Simulation summary

Calculations on YTa2Ru3 (P4/mmm) with DFT-r2SCAN yield an Y 4d partial density of states at the Fermi level per eV per Y atom of 0.42, a Ta 5d partial density of states at the Fermi level per eV per Ta atom of 0.24 and a Ru 4d partial density of states at the Fermi level per eV per Ru atom of 0.19. With DFT-r2SCAN, we obtain for Mg5Pd4In4 (I4/m) a Pd 4d partial density of states at the Fermi level per eV per Pd atom of 0.13, an In 5s partial density of states at the Fermi level per eV per In atom of 0.12 and an In 5p partial density of states at the Fermi level per eV per In atom of 0.37. With DFT-r2SCAN, we obtain for Sc2RhAu (P4/mmm) a Sc 3d partial density of states at the Fermi level per eV per Sc atom of 0.54, a Rh 4d partial density of states at the Fermi level per eV per Rh atom of 0.43 and an Au 5d partial density of states at the Fermi level per eV per Au atom of 0.11. Calculations on ZrAuAl (P-6m2) with DFT-r2SCAN yield a Zr 4d partial density of states at the Fermi level per eV per Zr atom of 1.04, an Au 5d partial density of states at the Fermi level per eV per Au atom of 0.10 and an Al 3p partial density of states at the Fermi level per eV per Al atom of 0.21.